Calculated properties

We ran PET-OMAD-S (machine-learned potential) on ScHfP2 (R-3m) and found that its cell volume per atom is 17.6 Å³ per atom.
We ran DFT-r2SCAN on In₄N₃As (P3m1, #156) (-1.2% uniaxial strain along [0001]) and found that its lowest optical phonon frequency at Γ (imaginary shown as negative) is 35.11 cm^-1.
When Cd2Hg2ZnS5 (I-4m2) (-0.5% biaxial strain in the (001) plane) is calculated with DFT-r2SCAN, the elastic strain energy is 0.192 meV per atom and the average in-plane stress (σ_xx + σ_yy)/2 (tensile > 0) is -0.257 GPa.
When InTe (Fm-3m) (+2.4% biaxial strain in the (111) plane, other dimensions held) is calculated with MACE-MPA-0 (machine-learned potential), the elastic strain energy is 8.385 meV per atom and the average in-plane stress (σ_xx + σ_yy)/2 (tensile > 0) is 1.727 GPa.
We ran HSE03 on LaZnPO (R3̄m, #166) (-1.5% uniaxial strain along [11-20]) and found that its cell volume per atom is 18.4 Å³ per atom.
When ZrPt (Pmma) is calculated with DFT-HSE06, the average DOS within approximately ±0.2 eV of the Fermi level is 0.594 states/eV per atom and the average electron speed at the Fermi level is 5.224 10⁵ m/s.
We ran PET-OMat-S (machine-learned potential) on Mg2CuGa3 (Pmm2) and found that its cell volume per atom is 17.6 Å³ per atom.
We ran DFT-PBEsol on MnCo₂Ge (Fm3̄m, #225) (remark: without LO-TO splitting) and found that its highest optical phonon frequency at Γ is 277 cm^-1.
When wurtzite beryllium telluride (at 1 GPa) is calculated with DFT-r2SCAN, the theoretical E_g is 2.54 eV. When BeTe (F-43m) at ambient pressure is measured, the band gap is 2.8 eV (indirect).
We ran HSE06+D3 on HfZr₂S₆ (R3̄, #148) and found that its cell volume per atom is 23.0 Å³ per atom.
When SrAg2Al2 (I4/mmm) is calculated with DFT-PBEsol, the intrinsic resistivity at 300 K is 24.2 uOhm cm.
When RuIrCu (P4/nmm) is calculated with PET-OMat-S (machine-learned potential), the single-crystal elastic constant C44 is 137.2 GPa, the Voigt-Reuss-Hill Poisson ratio ν_VRH is 0.270, the aggregate compressional wave velocity V_P is 5.205 km s⁻¹, the polycrystalline transverse sound velocity is 2.922 km s⁻¹ and the elastic-constant Debye temperature T_D is 406.4 K.